According to r2SCAN, Zn5SSe4 (R3m) has an energy of formation of -0.87 eV/atom. At the mBEEF level, SrPtSi3 (I4mm) shows an energy of formation of -0.63 eV/atom. According to LDA, LaZrB4 (P6/mmm) has an energy of formation of -0.70 eV/atom. According to mBEEF, In3AlAsSb3 (P3m1) has an energy of formation of -0.23 eV/atom. According to r²SCAN+SOC, Ta3V3CN2 (P3m1) has an energy of formation of -0.83 eV/atom. At the LDA level, SrAlGaS4 (I222) shows an energy of formation of -1.42 eV/atom. At the AM05 level, Sr3Ag2Sn2P4 (P-3m1) shows an energy of formation of -0.52 eV/atom. According to PBEsol, Ga2AlN3 (Cmc2_1) has an energy of formation of -0.88 eV/atom. According to r2SCAN, Ir3Si2Al (P4/mmm) has an energy of formation of -0.58 eV/atom. At the SevenNet-0 (machine-learned potential) level, K2PbHfTe4 (P2/m) shows an energy of formation of -0.88 eV/atom. At the MS-B86bl level, LaScO2 (R-3m) shows an energy of formation of -2.79 eV/atom. At the HSE06 level, LaAlCO (R-3m) shows an energy of formation of -1.52 eV/atom. According to r²SCAN-L, ZrAgSi (P-6m2) has an energy of formation of -0.25 eV/atom. At the r²SCAN+SOC level, Cd3Zn2STe4 (Cm) (remark: doubtful: it includes the strain energy of another functional's geometry) shows an energy of formation of -0.60 eV/atom. According to PBEsol, AgCuSb (F-43m) has an energy of formation of 0.04 eV/atom. At the PBEsol level, HfTaV2Ge2 (P4mm) shows an energy of formation of -0.56 eV/atom.